Simulation summary

Within CCSD(T)//PBE0-D3(BJ), the gas-phase reaction BiCl3 + HF → BiFCl2 + HCl (remark: not checked against measurements; the barrier from the reactants' complex may be much higher) is found to have a ΔH‡ (298 K), one step, relative to separated reactants of 46.5 kJ mol⁻¹.